Calculated properties

We ran RPBE on r²SCAN geometries on vacancy-mediated Mg diffusion in AlNi in #221 (substitutional on the Ni site, paired with V_Ni) (remark: not checked against measurements; an upper bound; activation energies built on it missed their lab check) and found that its migration barrier (in all three dimensions) is 2.45 eV and its top of the highest hop in which the guest moves (above the lowest guest-vacancy pair) is 1.14 eV.
We ran RPBE on r²SCAN geometries on Co migration by the vacancy mechanism in Nb in Im-3m (on Nb's site, paired with a vacancy of Nb) (remark: not checked against measurements) and found that its migration barrier (in all three dimensions) is 1.39 eV, its top of the highest hop in which the guest moves (above the lowest guest-vacancy pair) is 1.39 eV and its solute-vacancy binding energy (positive if they attract) is 0.30 eV.
We ran GGA-PBEsol on Cu migration by the interstitial mechanism in diamond cubic Si in Fd-3m (path: the lowest for long-range travel, charge +1) and found that its migration barrier is 0.13 eV.
We ran optB86b-vdW on r²SCAN geometries on W migration by the vacancy mechanism in TiSi2 in Fddd (on Ti's site, paired with a vacancy of Ti, axes a < b < c) (remark: not checked against measurements; activation energies built on it missed their lab check) and found that its migration barrier (in all three dimensions) is 5.27 eV and its top of the highest hop in which the guest moves (above the lowest guest-vacancy pair) is 5.27 eV.
We ran RPBE on Al–vacancy pair on the Os sublattice in Al$_{3}$Os$_{2}$ in #139 (remark: the same calculation in r2SCAN missed its lab check on diffusion in compounds; uses lower magnetic states in which it wasn't relaxed) and found that its migration barrier (in the basal plane) is 2.05 eV, its activation energy of diffusion, formation plus migration (in the basal plane, stoichiometric crystal at 300 °C) is 4.66 eV and its migration barrier counted from the lowest metastable state on its path (in the basal plane) is 1.83 eV.
When vacancy-mediated Si diffusion in W in #229 (substitutional on the W site, paired with V_W) is calculated with r²SCAN (remark: not checked against measurements), the migration barrier (in all three dimensions) is 2.02 eV, the top of the highest hop in which the guest moves (above the lowest guest-vacancy pair) is 0.35 eV and the solute-vacancy binding energy (positive if they attract) is 0.40 eV.
When vacancy-mediated Co diffusion in NiSi in #62 (Si sublattice, paired with V_Si, lattice parameters b < a < c) is calculated with PBEsol on r²SCAN geometries (remark: not checked against measurements; an upper bound; activation energies built on it missed their lab check), the migration barrier (along [010]) is 0.61 eV, the upper bound on the migration barrier (in all three dimensions) is 1.58 eV and the top of the highest hop in which the guest moves (above the lowest guest-vacancy pair) is 0.46 eV.
When Hf–vacancy pair on the Si sublattice in Hf$_{2}$Si in #140 is calculated with RPBE (remark: the same calculation in r2SCAN missed its lab check on diffusion in compounds), the migration barrier (along c) is 2.31 eV, the activation energy of diffusion, formation plus migration (along c, stoichiometric crystal at 300 °C) is 7.62 eV and the migration barrier counted from the lowest metastable state on its path (along c) is 1.59 eV.
When migration of the Nb$_{Ti}$–Vac$_{Ti}$ pair in NTi (path: the lowest for long-range travel) is calculated with RPBE (remark: not checked against measurements), the migration barrier is 4.33 eV, the migration volume (positive if pressure raises the barrier) is 7.2 Å³, the slope of the migration barrier with tensile biaxial strain in the (001) plane (minimum over orientations) is -324 meV/%, the slope of the migration barrier with tensile biaxial strain in the (001) plane (maximum over orientations) is -109 meV/%, the slope of the migration barrier with tensile strain under uniaxial stress along [100] (minimum over orientations) is -132 meV/% and the slope of the migration barrier with tensile strain under uniaxial stress along [100] (maximum over orientations) is 43 meV/%.
When an Al adatom on the (100) surface of fcc Al (in a larger supercell of 175 lattice sites, no surface reconstruction) is calculated with RPBE (remark: the same calculation in r2SCAN missed its lab check), the migration barrier is 0.35 eV.
When migration of the Pt$_{Co}$–Vac$_{Co}$ pair in fluorite-type CoSi$_{2}$ (path: the lowest for long-range travel) is calculated with RPBE (remark: not checked against measurements), the migration barrier is 2.59 eV.
We ran GGA-PBEsol on diffusion of interstitial H in CdTe (path: the lowest for long-range travel, charge +1) (remark: not checked against measurements) and found that its migration barrier is 0.40 eV, its migration volume (positive if pressure raises the barrier) is -10.8 Å³, its slope of the migration barrier with tensile biaxial strain in the (001) plane (minimum over orientations) is 2 meV/%, its slope of the migration barrier with tensile biaxial strain in the (001) plane (maximum over orientations) is 49 meV/%, its slope of the migration barrier with tensile strain under uniaxial stress along [110] (minimum over orientations) is 1 meV/% and its slope of the migration barrier with tensile strain under uniaxial stress along [110] (maximum over orientations) is 49 meV/%.
When diffusion of interstitial Ca in HfO$_{4}$Zr in #7 (an ordered alloy, path: the lowest for long-range travel along one line, charge +2) is calculated with GGA-PBEsol (remark: depends on the cell's size; not checked against measurements), the migration barrier is 2.07 eV.
When migration of the Zr$_{Rh}$–Vac$_{Rh}$ pair in Rh (path: the lowest for long-range travel) is calculated with GGA-PBEsol, the migration barrier is 2.05 eV.
When P migration by the interstitial mechanism in CuAu-I ordered InGaAs2 in P-4m2 (an ordered alloy, path: the lowest for long-range travel within one plane, charge +1) is calculated with GGA-PBEsol (remark: not checked against measurements), the migration barrier is 0.53 eV.
When diffusion of interstitial Mn in Ta in #229 is calculated with PBEsol on r²SCAN geometries (remark: not checked against measurements; a lower path may be missing; activation energies built on it missed their lab check), the migration barrier (in all three dimensions) is 0.25 eV.